[r²SCAN] beta-silicon nitride, Hf at the Si position next to a missing N atom, +1 charge state, on the 3-fold coordinated N site (N–Si = 1.73 Å) (remark: such values missed their lab check): N 1s binding energy shift relative to defect-free bulk in the initial-state approximation (single atom 3.5 Å from the defect centre) = 0.67 eV
[r²SCAN] wurtzite GaN (space group P63mc), Si on Ga's site next to interstitial H, charge 0 (remark: such values missed their lab check): N 1s binding energy shift relative to defect-free bulk in the initial-state approximation (single atom 1.8 Å from the defect centre) = 0.17 eV, initial-state N 1s core-level binding-energy shift relative to the perfect crystal, averaged over 2 atoms 1.9 Å from the defect center = 0.00 eV, N 1s binding energy shift relative to defect-free bulk in the initial-state approximation (single atom 2.7 Å from the defect centre) = 0.24 eV, initial-state N 1s BE shift vs. pristine bulk (one atom at 2.9 Å from the defect center, lower-valued of 2 distinct environments there) = -0.21 eV, initial-state N 1s core-level binding energy shift relative to the pristine crystal, averaged over 2 atoms at 2.9 Å from the defect center (higher value of 2 inequivalent site types at that distance) = -0.07 eV
[r²SCAN] Si2N2O (space group Cmc21), N on O's site next to O on N's site, charge 0 (remark: such values missed their lab check): N 1s binding energy shift relative to defect-free bulk in the initial-state approximation (single atom 3.2 Å from the defect centre) = -0.48 eV, N 1s binding energy shift relative to defect-free bulk in the initial-state approximation (single atom 3.5 Å from the defect centre) = 0.29 eV, N 1s binding energy shift relative to defect-free bulk in the initial-state approximation (single atom 3.7 Å from the defect centre) = 0.27 eV, O 1s binding energy shift relative to defect-free bulk in the initial-state approximation (single atom 3.9 Å from the defect centre) = 0.42 eV, N 1s binding energy shift relative to defect-free bulk in the initial-state approximation (single atom 3.9 Å from the defect centre) = 0.37 eV, N 1s binding energy shift relative to defect-free bulk in the initial-state approximation (single atom 4.1 Å from the defect centre) = -0.42 eV
[r²SCAN] aluminum nitride (AlN), B at the Al position next to a missing N atom, defect charge of +1 (remark: such values missed their lab check): initial-state N 1s BE shift vs. pristine bulk (one atom at 2.0 Å from the defect center, lower-valued of 2 distinct environments there) = 1.30 eV, initial-state N 1s core-level binding energy shift relative to the pristine crystal, averaged over 2 atoms at 2.0 Å from the defect center (higher value of 2 inequivalent site types at that distance) = 1.38 eV, N 1s binding energy shift relative to defect-free bulk in the initial-state approximation (single atom 2.9 Å from the defect centre) = 0.48 eV, initial-state N 1s core-level binding-energy shift relative to the perfect crystal, averaged over 3 atoms 3.3 Å from the defect center = 0.55 eV